We ran r2SCAN on Co2MnSn (space group Fm-3m) and found that its density is 9.19 g/cm³, its cohesive energy is 4.12 eV/atom and its states at Fermi level is 0.38 per eV per atom. We ran the RPA on formation and cohesion (on r2SCAN's orbitals) on Zr3TiN4 (space group R-3m) (remark: from hcp Zr and hcp Ti) and found that its formation energy by the RPA is -1.80 eV per atom. We ran r2SCAN+rVV10 on an elpasolite Cs2NaYF6(100) slab and found that its ionization energy is 7.01 eV. We ran r2SCAN+rVV10 on an In2TeSe(10-15) slab (space group P-6m2) and found that its surface energy is 0.45 J/m². When La3BiO7 (space group Cmcm) is calculated with r2SCAN, the energy to give off O2 is 2.23 eV per molecule and the mass that the first step gives off as O2 is 2.2 %. We ran derived from VASP (r2SCAN) and from the RPA on formation and cohesion (on r2SCAN's orbitals) on Zr4Zn2O (space group C2/m) and found that its disagreement between the RPA's formation energy and the functional's is 0.052 eV per atom. We ran r2SCAN on ScHBr2 (space group Immm) and found that its bulk modulus is 16 GPa. We ran derived from AFQMC on cohesion (with the RPA's size correction) on rock-salt CaTe and found that its correlation contribution to the cohesive energy is 1.16 eV per atom. We ran HSE06 on half-Heusler YNiSb and found that its theoretical band gap is 0.44 eV. We ran HSE06 on SrCa3Hf4O12 (space group Pm) and found that its theoretical band gap is 6.07 eV. We ran r2SCAN+rVV10 on InSb3Se6 (space group P2_1/m) and found that its magnetic moment is 0.00 μB per atom. We ran PBEsol+DMFT at 600 K on orthorhombic YNiO3 perovskite (double counting: following, bands: pbesol, kelvin: 600) and found that its magnetic ions' share of the states at the poorer edge of the gap by DMFT, taken as 0 if there is no gap or a wide band sets it is 9 %. When YCo3B2 (space group P6/mmm) is calculated with r2SCAN, the shear modulus is 139 GPa and the Young's modulus is 341 GPa. We ran r2SCAN+rVV10 on BaLa4Cu4FeO13 (space group P4/m) and found that its shear modulus is 71 GPa and its Young's modulus is 184 GPa. We ran r2SCAN on LiAsO3 (space group R3c) and found that its bulk modulus is 179 GPa. We ran r2SCAN on an OsGe2(110) slab (space group C2/m) and found that its surface energy is 1.41 J/m².